First-principles data

Formula; Case; Theory; Remark; ΔE_ads (negative for stable adsorption) [eV]
Al(CH3)3 adsorbed on Mo(110) precovered with 5.3 I per nm²; 1.12 nm² cell; r2SCAN+rVV10//rev-vdW-DF2; the same calculation in rev-vdW-DF2 missed its lab check on clean surfaces; -0.54